Simulation summary

Q: What does DFT (r2SCAN) give for tetragonal Ti5Co4Ag (P4/mmm) (lattice parameters set to Ti5Co4Cu values)?
A: The near-Fermi-level density of states (DOS, window half-width ≈ 0.2 eV) is 1.209 states/eV per atom.

Task: estimate the DFT-PBEsol result for orthorhombic Sr2Cu2SiGe5 (Amm2) (lattice parameters set to Sr2Pd2SiGe5 values).
Answer: near-Fermi-level density of states (DOS, window half-width ≈ 0.2 eV) 0.224 states/eV per atom

Task: estimate the OFR2 result for Sr5LaN4 (C2/m) (+1% biaxial strain in the (100) plane, other dimensions held) (remark: doubtful: the average over energy may be far from the value at the Fermi level itself, and can even change the other way).
Answer: near-Fermi-level density of states (DOS, window half-width ≈ 0.2 eV) 0.322 states/eV per atom

Task: estimate the HSE06+D3(BJ) result for SrRuAs (P4/nmm).
Answer: near-Fermi-level density of states (DOS, window half-width ≈ 0.2 eV) 0.519 states/eV per atom, Voigt–Reuss–Hill shear modulus 37.69 GPa, polycrystalline Young's modulus (Hill) 86.27 GPa, c11 169.2 GPa, c12 48.56 GPa and c13 22.03 GPa

Task: estimate the WC result for tetragonal LiNbPt2 (P4/mmm) (+2% (001) biaxial strain, out-of-plane dimension fixed).
Answer: near-Fermi-level density of states (DOS, window half-width ≈ 0.2 eV) 0.631 states/eV per atom and Fermi velocity averaged over the Fermi surface 5.156 10⁵ m/s

Q: What does DFT (r2SCAN) give for trigonal Cd2SnO3 (P-3m1)?
A: The near-Fermi-level density of states (DOS, window half-width ≈ 0.2 eV) is 0.096 states/eV per atom.

Task: estimate the DFT (r2SCAN) result for V2InN (R3m).
Answer: near-Fermi-level density of states (DOS, window half-width ≈ 0.2 eV) 0.728 states/eV per atom and Fermi velocity averaged over the Fermi surface 3.010 10⁵ m/s

Q: What does vdW-DF3-opt2 give for tetragonal MgAu5Hg2 (I4/mmm)?
A: The near-Fermi-level density of states (DOS, window half-width ≈ 0.2 eV) is 0.314 states/eV per atom.

Q: What does r2SCAN+D3(BJ) give for trigonal HfTiVTe6 (P3m1) (biaxial ε_∥ = +1.6%, (0001) plane)?
A: The near-Fermi-level density of states (DOS, window half-width ≈ 0.2 eV) is 0.521 states/eV per atom, the spin polarisation of the electronic states near the Fermi level is 45.45 %, the largest single-site spin moment (m_max) is 1.776 μ_B, the strain energy per atom is 3.119 meV per atom and the half-trace of the in-plane stress tensor (compression negative) is 1.166 GPa.

Task: estimate the DFT-PBEsol result for A15 Nb3Pt.
Answer: near-Fermi-level density of states (DOS, window half-width ≈ 0.2 eV) 1.265 states/eV per atom

Task: estimate the DFT (r2SCAN) result for HfPdNiGa (F-43m).
Answer: near-Fermi-level density of states (DOS, window half-width ≈ 0.2 eV) 0.598 states/eV per atom and Fermi velocity averaged over the Fermi surface 4.171 10⁵ m/s

Q: What does hybrid DFT (HSE06) give for cubic GdAu2Mg (Fm-3m) (lattice parameters set to GdAu2Li values)?
A: The near-Fermi-level density of states (DOS, window half-width ≈ 0.2 eV) is 0.530 states/eV per atom, the spin polarisation of the electronic states near the Fermi level is -1.41 %, the c11 is 115.7 GPa, the c12 is 79.51 GPa, the c44 is -0.70 GPa and the largest single-site spin moment (m_max) is 7.174 μ_B.

Q: What does DFT (r2SCAN) give for tetragonal BaLaMn2S5 (P4/mmm) (biaxial ε_∥ = -1.5%, (001) plane)?
A: The near-Fermi-level density of states (DOS, window half-width ≈ 0.2 eV) is 0.181 states/eV per atom, the spin polarisation of the electronic states near the Fermi level is 63.14 % and the largest single-site spin moment (m_max) is 3.897 μ_B.

Q: What does HSE03 give for C11b niobium disilicide?
A: The near-Fermi-level density of states (DOS, window half-width ≈ 0.2 eV) is 0.257 states/eV per atom and the Fermi velocity averaged over the Fermi surface is 8.141 10⁵ m/s.

Q: What does DFT-PBEsol give for Cu3Te2 (Cmcm)?
A: The near-Fermi-level density of states (DOS, window half-width ≈ 0.2 eV) is 0.457 states/eV per atom.

Q: What does hybrid DFT (HSE06) give for monoclinic NiAgCu6 (P2/m)?
A: The near-Fermi-level density of states (DOS, window half-width ≈ 0.2 eV) is 0.239 states/eV per atom.

Q: What does DFT (r2SCAN) give for orthorhombic Ta6V2Pd (Immm) (+1% [010] uniaxial strain)?
A: The near-Fermi-level density of states (DOS, window half-width ≈ 0.2 eV) is 0.852 states/eV per atom, the strain energy per atom is 1.113 meV per atom and the tension-positive uniaxial stress is 2.011 GPa.

Q: What does DFT-PBEsol give for tetragonal VMn8 (I4/mmm)?
A: The near-Fermi-level density of states (DOS, window half-width ≈ 0.2 eV) is 1.637 states/eV per atom, the spin polarisation of the electronic states near the Fermi level is 40.92 % and the largest single-site spin moment (m_max) is 1.105 μ_B.

Task: estimate the DFT-PBEsol result for Pt5ZnSi (P4/mmm) (remark: doubtful).
Answer: near-Fermi-level density of states (DOS, window half-width ≈ 0.2 eV) 0.636 states/eV per atom

Q: What does DFT (LDA) give for hexagonal TaAs (tantalum arsenide) (P-62m)?
A: The near-Fermi-level density of states (DOS, window half-width ≈ 0.2 eV) is 0.453 states/eV per atom.

Q: What does HSEsol give for rhombohedral Al2Cu3 (R-3m)?
A: The near-Fermi-level density of states (DOS, window half-width ≈ 0.2 eV) is 0.220 states/eV per atom.

Q: What does WC give for tetragonal MoCo4Al5 (P4/mmm) (+2.4% (001) biaxial strain, out-of-plane dimension fixed)?
A: The near-Fermi-level density of states (DOS, window half-width ≈ 0.2 eV) is 0.715 states/eV per atom.

Task: estimate the DFT (r2SCAN) result for orthorhombic Ti4RhCu (Cmmm) (lattice parameters set to Hf4RhCu values).
Answer: near-Fermi-level density of states (DOS, window half-width ≈ 0.2 eV) 0.746 states/eV per atom

Q: What does vdW-DF3-opt1 give for rhombohedral Mg3VRh4 (R-3m)?
A: The near-Fermi-level density of states (DOS, window half-width ≈ 0.2 eV) is 0.446 states/eV per atom.

Q: What does LDA (VWN) give for cubic VNi2Al (Fm-3m)?
A: The near-Fermi-level density of states (DOS, window half-width ≈ 0.2 eV) is 0.978 states/eV per atom and the Fermi velocity averaged over the Fermi surface is 2.291 10⁵ m/s.

Q: What does hybrid DFT (HSE06) give for tetragonal La2CuIrAs2O2 (P-4m2)?
A: The near-Fermi-level density of states (DOS, window half-width ≈ 0.2 eV) is 0.278 states/eV per atom.

Task: estimate the DFT (LDA) result for hexagonal AgZn5 (P-62m).
Answer: near-Fermi-level density of states (DOS, window half-width ≈ 0.2 eV) 0.134 states/eV per atom, Voigt–Reuss–Hill shear modulus 77.81 GPa, polycrystalline Young's modulus (Hill) 196.7 GPa, c11 228.3 GPa, c13 95.80 GPa and c33 261.6 GPa

Q: What does DFT (r2SCAN) give for tetragonal Ir8Cu (I4/mmm)?
A: The near-Fermi-level density of states (DOS, window half-width ≈ 0.2 eV) is 1.068 states/eV per atom, the Voigt–Reuss–Hill shear modulus is 180.3 GPa, the polycrystalline Young's modulus (Hill) is 459.9 GPa, the c11 is 593.9 GPa, the c12 is 192.4 GPa and the c13 is 235.1 GPa.

Q: What does DFT-PBEsol give for Sc2RuPt (Fm-3m)?
A: The near-Fermi-level density of states (DOS, window half-width ≈ 0.2 eV) is 0.296 states/eV per atom, the Fermi velocity averaged over the Fermi surface is 5.295 10⁵ m/s, the Voigt–Reuss–Hill shear modulus is 61.66 GPa, the polycrystalline Young's modulus (Hill) is 164.0 GPa, the c11 is 228.8 GPa and the c12 is 127.1 GPa.

Task: estimate the rVV10 result for orthorhombic ErSeI (Pmmn) (remark: not the ground state; doubtful).
Answer: near-Fermi-level density of states (DOS, window half-width ≈ 0.2 eV) 1.635 states/eV per atom

Q: What does HISS give for tetragonal Hf4MnPd3 (P4/mmm)?
A: The near-Fermi-level density of states (DOS, window half-width ≈ 0.2 eV) is 0.469 states/eV per atom.

Task: estimate the DFT (LDA) result for hexagonal Be2Hf (P6/mmm) (+2.25% [11-20] uniaxial strain).
Answer: near-Fermi-level density of states (DOS, window half-width ≈ 0.2 eV) 0.561 states/eV per atom, Fermi velocity averaged over the Fermi surface 4.627 10⁵ m/s, strain energy per atom 4.502 meV per atom and tension-positive uniaxial stress 5.141 GPa